Computed values

1. PtSnO4 (C2/m): r2SCAN density 7.42 g/cm³, energy above competing phases 86 meV/atom, cohesive energy 4.54 eV/atom
2. Nd3Au3As4 (No. 220): HSE06 (remark: 4f levels left out) calculated least direct gap 1.29 eV, calculated band gap with spin-orbit coupling 1.13 eV
3. Ga3Ge2As3H4Cl4 (No. 156): r2SCAN+rVV10 net moment 0.00 μB per atom
4. Sr2LaNb4SbO8 (No. 11): r2SCAN energy of formation -2.68 eV per atom
5. ZrNbN (P4/nmm): r2SCAN with the coupling to phonons Sommerfeld coefficient γ in r2SCAN 4.70 mJ/(mol K²)
6. silicon (Si) (No. 206): r2SCAN density 2.55 g/cm³, energy above competing phases 189 meV/atom, cohesive energy 4.48 eV/atom, states at Fermi level 0.04 per eV per atom [observed: density 2.559 g/cm³ (Si-III (gamma), cubic, metastable, after pressure release); Si (diamond, Fd-3m): cohesive energy 4.64 eV per atom (0 K)]
7. Dy3MgThS7 (No. 8): PBEsol energy of formation -1.99 eV per atom
8. ScNi (Pm-3m): r2SCAN, Reuss's bound at 300 K Reuss bulk modulus at 300 K by r2SCAN 111.6 GPa